DFT results

harmonic transition-state theory on optB88-vdW//rev-vdW-DF2 predicts that the dissociation of adsorbed SiHCH3 into adsorbed CH3 and SiH on the Si-terminated Mo5Si3(110) surface (remark: the same calculation in rev-vdW-DF2 missed its lab check on barriers) has a lg(k_fwd/s⁻¹) at 200 °C of -4.3, a lg(k_fwd/s⁻¹) at 300 °C of -1.4, a lg(k_fwd/s⁻¹) at 400 °C of 0.6 and a log10 of the reverse reaction rate per site in s⁻¹ at unit coverages and 300 °C of 0.9.
harmonic transition-state theory on r²SCAN+rVV10//rev-vdW-DF2 predicts that the dissociation of adsorbed MoO2F2 into adsorbed MoOF2 and O on Al-precovered Mo(110) (14.3 Al atoms per nm²) (1.12 nm² cell) (remark: the same calculation in rev-vdW-DF2 missed its lab check on clean surfaces' barriers; an adsorbed state may be short-lived; it may split as it lands; may be too fast, as any rise to the separated fragments isn't counted) has a lg(k_fwd/s⁻¹) at 200 °C of 5.4, a lg(k_fwd/s⁻¹) at 300 °C of 6.7 and a lg(k_fwd/s⁻¹) at 400 °C of 7.6.
harmonic transition-state theory on optB88-vdW//rev-vdW-DF2 predicts that the reaction AlH(CH3)2* → Al(CH3)2* + H* on Al-terminated Al3Ta(110) precovered with 5.7 I per nm² (1.4 nm² cell) (remark: the same calculation in rev-vdW-DF2 missed its lab check on clean surfaces' barriers; an adsorbed state may be short-lived) has a lg(k_fwd/s⁻¹) at 200 °C of 7.8, a lg(k_fwd/s⁻¹) at 300 °C of 8.6, a lg(k_fwd/s⁻¹) at 400 °C of 9.1 and a log10 of the reverse reaction rate per site in s⁻¹ at unit coverages and 300 °C of 4.6.
harmonic transition-state theory on RPBE//rev-vdW-DF2 predicts that the decomposition of adsorbed AlI3 to adsorbed AlI2 and adsorbed I on aluminum-terminated θ-CuAl2(001) with 8.2 preadsorbed chlorine atoms per square nanometer (1.46 nm² cell) (remark: the surface itself rearranges; the layer rearranges into a higher form than its reference, and a lower one may exist; may be too fast, as any rise to the separated fragments isn't counted; the reactant is unbound in this method, so this means little) has a lg(k_fwd/s⁻¹) at 200 °C of 2.1, a lg(k_fwd/s⁻¹) at 300 °C of 3.9 and a lg(k_fwd/s⁻¹) at 400 °C of 5.3.
harmonic transition-state theory on rev-vdW-DF2 predicts that the reaction Ti(N(CH3)2)3(Cp)* → Ti(CH3NCH2)(N(CH3)2)2(Cp)* + H* on Si/Ti-terminated C54-TiSi2(131) (axes a < b < c) (remark: this method missed its lab check on barriers; an adsorbate's ring lies on the surface, and has nearly left its metal; the barrier may be too low, as DFT didn't follow the whole path) has a lg(k_fwd/s⁻¹) at 200 °C of 3.6, a lg(k_fwd/s⁻¹) at 300 °C of 5.1 and a lg(k_fwd/s⁻¹) at 400 °C of 6.2.
harmonic transition-state theory on rev-vdW-DF2 predicts that the reaction (CH3)2NNH2* → CH3N(CH2)NH2* + H* on Ru(0001) precovered with 1.3 dmpd per nm² (1.59 nm² cell, dmpd: 2,4-dimethylpentadienyl) (remark: this method missed its lab check on clean surfaces' barriers; may be too fast, as any rise to the separated fragments isn't counted) has a lg(k_fwd/s⁻¹) at 200 °C of 7.2, a lg(k_fwd/s⁻¹) at 300 °C of 8.2 and a lg(k_fwd/s⁻¹) at 400 °C of 8.9.
harmonic transition-state theory on RPBE//rev-vdW-DF2 gives the reaction CH3CHNCH3* → CH3CNCH3* + H* on Al-terminated NiAl(100) a lg(k_fwd/s⁻¹) at 200 °C of 10.0, a lg(k_fwd/s⁻¹) at 300 °C of 10.6, a lg(k_fwd/s⁻¹) at 400 °C of 11.1, a log10 of the reverse reaction rate per site in s⁻¹ at unit coverages and 300 °C of 8.0 and a log10 of the reactive uptake coefficient per gas-surface collision at T = 300 °C of 0.0.
harmonic transition-state theory on rev-vdW-DF2 predicts that breakdown of RhCl(CO)2 already adsorbed on rhodium (100) into RhCl(CO)* and CO* (remark: this method missed its lab check on barriers; it probably has a faster way to split) has a lg(k_fwd/s⁻¹) at 200 °C of 12.2, a lg(k_fwd/s⁻¹) at 300 °C of 12.3, a lg(k_fwd/s⁻¹) at 400 °C of 12.4, a log10 of the reverse reaction rate per site in s⁻¹ at unit coverages and 300 °C of 9.2 and a log10 of the reactive uptake coefficient per gas-surface collision at T = 300 °C of 0.0.
harmonic transition-state theory on rev-vdW-DF2 gives the reaction Zr(N(CH3)2)2* → Zr(N(CH3)2)* + N(CH3)2* on Al-terminated D023-ZrAl3(110) (remark: this method missed its lab check on barriers; a much lower path may exist; no saddle was found on the path) a lg(k_fwd/s⁻¹) at 200 °C of 2.2, a lg(k_fwd/s⁻¹) at 300 °C of 4.2, a lg(k_fwd/s⁻¹) at 400 °C of 5.6 and a log10 of the reverse reaction rate per site in s⁻¹ at unit coverages and 300 °C of 3.9.
harmonic transition-state theory on rev-vdW-DF2 gives the elementary step *WO2Cl2 + *AlH2 → *AlH2Cl + *WO2Cl on the W(110) surface (remark: this method missed its lab check on barriers; a pose with a barely broken bond is lower; an earlier saddle may be higher) a lg(kf/s⁻¹) at 200 °C, site-normalised, unit coverages of 10.9, a lg(kf/s⁻¹) at 300 °C, site-normalised, unit coverages of 11.0 and a lg(kf/s⁻¹) at 400 °C, site-normalised, unit coverages of 11.2.
harmonic transition-state theory on r²SCAN+rVV10//rev-vdW-DF2 predicts that the reaction Hf(NH3)F* → HfF* + NH3* on Hf/N-terminated HfN(100) (remark: the same calculation in rev-vdW-DF2 missed its lab check on barriers) has a lg(k_fwd/s⁻¹) at 200 °C of 4.3, a lg(k_fwd/s⁻¹) at 300 °C of 5.8, a lg(k_fwd/s⁻¹) at 400 °C of 6.9 and a log10 of the reverse reaction rate per site in s⁻¹ at unit coverages and 300 °C of 5.3.
harmonic transition-state theory on r²SCAN+rVV10//rev-vdW-DF2 predicts that the reaction CCH2CHCCCHCHC* → CCH2CHCC* + CHCHC* on Ir(100) (remark: the same calculation in rev-vdW-DF2 missed its lab check on barriers) has a lg(k_fwd/s⁻¹) at 200 °C of -5.9, a lg(k_fwd/s⁻¹) at 300 °C of -2.5, a lg(k_fwd/s⁻¹) at 400 °C of -0.1 and a log10 of the reverse reaction rate per site in s⁻¹ at unit coverages and 300 °C of -0.5.
harmonic transition-state theory on r²SCAN+rVV10//rev-vdW-DF2 predicts that the decomposition of chemisorbed or physisorbed Al(CH3)ClF to surface-bound Al(CH3)Cl and F on Al/Ru-terminated RuAl(110) (remark: the same calculation in rev-vdW-DF2 missed its lab check on barriers; no saddle was found on the path; the slab's lower magnetic state isn't used) has a lg(k_fwd/s⁻¹) at 200 °C of 7.2, a lg(k_fwd/s⁻¹) at 300 °C of 8.4, a lg(k_fwd/s⁻¹) at 400 °C of 9.3 and a log10 of the reactive uptake coefficient per gas-surface collision at T = 300 °C of 0.0.
harmonic transition-state theory on optB88-vdW//rev-vdW-DF2 predicts that the reaction ZrCp2Cl2* + SiH3* → ZrCp2Cl* + SiH3Cl* on Si-terminated ZrSi2(021) (axes c < a < b) (remark: the same calculation in rev-vdW-DF2 missed its lab check on barriers; the barrier may be far too high, as the path may not begin at the reactant's lowest pose) has a lg(kf/s⁻¹) at 200 °C, site-normalised, unit coverages of -4.7, a lg(kf/s⁻¹) at 300 °C, site-normalised, unit coverages of -1.7, a lg(kf/s⁻¹) at 400 °C, site-normalised, unit coverages of 0.4 and a log10 of the reverse reaction rate per site in s⁻¹ at unit coverages and 300 °C of 8.2.
harmonic transition-state theory on r²SCAN+rVV10//rev-vdW-DF2 predicts that the reaction TiBr4* → TiBr3* + Br* on Al-terminated γ-TiAl(110) precovered with 17.5 Al per nm² (1.37 nm² cell) (remark: the same calculation in rev-vdW-DF2 missed its lab check on clean surfaces' barriers; the energy of spin polarization is rev-vdW-DF2's; the slab's lower magnetic state isn't used; may be too fast, as any rise to the separated fragments isn't counted) has a lg(k_fwd/s⁻¹) at 200 °C of 10.9, a lg(k_fwd/s⁻¹) at 300 °C of 11.2, a lg(k_fwd/s⁻¹) at 400 °C of 11.5 and a log10 of the reactive uptake coefficient per gas-surface collision at T = 300 °C of 0.0.
harmonic transition-state theory on rev-vdW-DF2 gives the elementary step SiH4* → SiH3* + H* on tetragonal MoSi2(112) (Si termination) with PF3 pre-adsorbed at 4.0 per nm² (1.24 nm² cell) (remark: this method missed its lab check on clean surfaces' barriers; the surface itself rearranges; the layer rearranges into a lower form than its reference; an adsorbed state may be short-lived; the layer has a lower arrangement that the search missed; counts from the reactant's rearranged layer; the top may be too high, as its layer is in a higher form than the reactant's; the search may have missed a lower arrangement of the layer) a lg(k_fwd/s⁻¹) at 200 °C of 3.2, a lg(k_fwd/s⁻¹) at 300 °C of 4.7 and a lg(k_fwd/s⁻¹) at 400 °C of 5.8.
harmonic transition-state theory on rev-vdW-DF2 predicts that the dissociation of adsorbed H2 into 2 adsorbed H on Al/Rh-terminated RhAl(110) precovered with H at 13.8 atoms/nm² (1.01 nm² cell) (remark: this method missed its lab check on clean surfaces' barriers; getting through the layer probably has a higher barrier) has a lg(k_fwd/s⁻¹) at 200 °C of 8.5, a lg(k_fwd/s⁻¹) at 300 °C of 8.7, a lg(k_fwd/s⁻¹) at 400 °C of 8.8, a log10 of the reverse reaction rate per site in s⁻¹ at unit coverages and 300 °C of 11.7 and a log10 of the unblocked reaction probability per gas-surface encounter at 300 °C (no blocking by the layer) of -2.7.
harmonic transition-state theory on r²SCAN+rVV10//rev-vdW-DF2 predicts that the reaction AlH2(dmap)* → AlH2* + dmap* on Al/Cu-terminated η2-CuAl(001) (axes b < c < a) (dmap: 1-dimethylamino-2-propoxide) (remark: the same calculation in rev-vdW-DF2 missed its lab check on barriers) has a lg(k_fwd/s⁻¹) at 200 °C of -7.8, a lg(k_fwd/s⁻¹) at 300 °C of -4.0, a lg(k_fwd/s⁻¹) at 400 °C of -1.3, a log10 of the reverse reaction rate per site in s⁻¹ at unit coverages and 300 °C of 2.7 and a log10 of the reactive uptake coefficient per gas-surface collision at T = 300 °C of 0.0.
harmonic transition-state theory on r²SCAN+rVV10//rev-vdW-DF2 gives the reaction Pt(MeCp)(CH3)3* + H* → Pt(CH3)3* + MeCpH* on Pt(111) (MeCpH: 1-methylcyclopentadiene) (remark: the same calculation in rev-vdW-DF2 missed its lab check on barriers; only an estimate, as no saddle converged) a lg(kf/s⁻¹) at 200 °C, site-normalised, unit coverages of 6.2, a lg(kf/s⁻¹) at 300 °C, site-normalised, unit coverages of 7.4, a lg(kf/s⁻¹) at 400 °C, site-normalised, unit coverages of 8.3 and a log10 of the reverse reaction rate per site in s⁻¹ at unit coverages and 300 °C of -10.6.
harmonic transition-state theory on optB88-vdW//rev-vdW-DF2 predicts that the dissociative step Si2H6* → 2 SiH3* on the Si-terminated NbSi2(10-12) slab precovered to 13.7 Si nm⁻² (1.53 nm² cell) (remark: the same calculation in rev-vdW-DF2 missed its lab check on clean surfaces' barriers; the layer has a lower arrangement that the search missed) has a lg(k_fwd/s⁻¹) at 200 °C of 0.9, a lg(k_fwd/s⁻¹) at 300 °C of 2.7, a lg(k_fwd/s⁻¹) at 400 °C of 4.1, a log10 of the reverse reaction rate per site in s⁻¹ at unit coverages and 300 °C of -6.3 and a log10 of the reactive uptake coefficient per gas-surface collision at T = 300 °C of -7.9.
harmonic transition-state theory on r²SCAN+rVV10//rev-vdW-DF2 predicts that the reaction Ni(CH3C(O)CHC(CH2)O)(acac)* → Ni(acac)* + CH3C(O)CHC(CH2)O* on Si-terminated NiSi2(111) (acac: acetylacetonate) (remark: the same calculation in rev-vdW-DF2 missed its lab check on barriers; the barrier may be far too high, as the path may not begin at the reactant's lowest pose) has a lg(k_fwd/s⁻¹) at 200 °C of 7.9, a lg(k_fwd/s⁻¹) at 300 °C of 9.0, a lg(k_fwd/s⁻¹) at 400 °C of 9.8 and a log10 of the reverse reaction rate per site in s⁻¹ at unit coverages and 300 °C of 3.8.
harmonic transition-state theory on r²SCAN+rVV10//rev-vdW-DF2 predicts that the surface step Ni(CH2CHCH2)2* → Ni(CH2CHCH2)(CH2CCH2)* + H* on the Ni termination of δ-Ni2Si(100) (cell axes b < a < c) covered beforehand with 2.9 CH2CHCH2 per nm² (1.05 nm² cell) (remark: the same calculation in rev-vdW-DF2 missed its lab check on clean surfaces' barriers; the layer rearranges into a higher form than its reference, and a lower one may exist; may be too fast, as any rise to the separated fragments isn't counted) has a lg(k_fwd/s⁻¹) at 200 °C of 2.6, a lg(k_fwd/s⁻¹) at 300 °C of 4.3, a lg(k_fwd/s⁻¹) at 400 °C of 5.6 and a log10 of the unblocked reaction probability per gas-surface encounter at 300 °C (no blocking by the layer) of -5.1.
harmonic transition-state theory on RPBE//rev-vdW-DF2 gives the reaction ScCp2Cl* → Sc(cyclo[CCHCHCHCH])CpCl* + H* on Al/Sc-terminated Al3Sc(111) precovered with 2.5 (Cp) per nm² (2.03 nm² cell) (remark: an adsorbed state may be short-lived; the surface itself rearranges; may be too fast, as any rise to the separated fragments isn't counted) a lg(k_fwd/s⁻¹) at 200 °C of -9.5, a lg(k_fwd/s⁻¹) at 300 °C of -5.8 and a lg(k_fwd/s⁻¹) at 400 °C of -3.2.
harmonic transition-state theory on r²SCAN+rVV10//rev-vdW-DF2 predicts that the reaction Ni(tmeda)Cl* → Ni(tmeda)* + Cl* on Ni/Si-terminated NiSi(010) (axes b < a < c) (tmeda: tetramethylethylenediamine) (remark: the same calculation in rev-vdW-DF2 missed its lab check on barriers; only an estimate, as no saddle converged) has a lg(k_fwd/s⁻¹) at 200 °C of 9.3, a lg(k_fwd/s⁻¹) at 300 °C of 9.9, a lg(k_fwd/s⁻¹) at 400 °C of 10.3 and a log10 of the reverse reaction rate per site in s⁻¹ at unit coverages and 300 °C of 2.8.
harmonic transition-state theory on optB88-vdW//rev-vdW-DF2 predicts that the reaction SiClF3* → SiClF2* + F* on Si/Ti-terminated Ti5Si3(0001) (remark: the same calculation in rev-vdW-DF2 missed its lab check on barriers; the program warned about an electronic state; the barrier may be too low, as DFT didn't follow the whole path) has a lg(k_fwd/s⁻¹) at 200 °C of 11.8, a lg(k_fwd/s⁻¹) at 300 °C of 12.0, a lg(k_fwd/s⁻¹) at 400 °C of 12.2, a log10 of the reverse reaction rate per site in s⁻¹ at unit coverages and 300 °C of -0.8 and a log10 of the reactive uptake coefficient per gas-surface collision at T = 300 °C of 0.0.
harmonic transition-state theory on RPBE//rev-vdW-DF2 gives the elementary step MoF6(ads) + Si(ads) → MoF5(ads) + SiF(ads) on Si-terminated Mo3Si(110) at a precoverage of 8.9 Si nm⁻² (1.35 nm² cell) (remark: the barrier may be far too high, as the path may not begin at the reactant's lowest pose; the barrier may be too low, as DFT didn't follow the whole path; DFT didn't follow the whole path; may be too fast, as any rise to the separated fragments isn't counted) a lg(kf/s⁻¹) at 200 °C, site-normalised, unit coverages of -1.4, a lg(kf/s⁻¹) at 300 °C, site-normalised, unit coverages of 1.2 and a lg(kf/s⁻¹) at 400 °C, site-normalised, unit coverages of 2.9.
harmonic transition-state theory on RPBE//rev-vdW-DF2 gives the reaction Co(tmeda)Cl2* → Co(CH3N(CH2)CH2CH2N(CH3)CH3)Cl2* + H* on Co/Si-terminated CoSi(100) precovered with 5.1 CH3 per nm² (1.56 nm² cell, tmeda: tetramethylethylenediamine) (remark: the barrier may be too low, as DFT didn't follow the whole path; may be too fast, as any rise to the separated fragments isn't counted; the reactant is unbound in this method, so this means little) a lg(k_fwd/s⁻¹) at 200 °C of -2.1, a lg(k_fwd/s⁻¹) at 300 °C of 0.6 and a lg(k_fwd/s⁻¹) at 400 °C of 2.6.
harmonic transition-state theory on RPBE//rev-vdW-DF2 predicts that the SiCl4* → SiCl3* + Cl* elementary reaction on Si-terminated IrSi ((011) facet, axes b < a < c) with an P precoverage of 10.2 per nm² (1.57 nm² cell) (remark: DFT didn't follow the whole path; the reactant is unbound in this method, so this means little) has a lg(k_fwd/s⁻¹) at 200 °C of 0.5, a lg(k_fwd/s⁻¹) at 300 °C of 2.5 and a lg(k_fwd/s⁻¹) at 400 °C of 4.0.
harmonic transition-state theory on r²SCAN+rVV10//rev-vdW-DF2 gives WOCl4(a) → WOCl3(a) + Cl(a) on Si-terminated t-WSi2(112) predosed to a coverage of 18.5 W atoms/nm² (1.24 nm² cell) (remark: the same calculation in rev-vdW-DF2 missed its lab check on clean surfaces' barriers; an adsorbed state may be short-lived; it may split as it lands; the layer is metastable; may be too fast, as any rise to the separated fragments isn't counted; further bonds break past the saddle) a lg(k_fwd/s⁻¹) at 200 °C of 12.5, a lg(k_fwd/s⁻¹) at 300 °C of 12.6 and a lg(k_fwd/s⁻¹) at 400 °C of 12.6.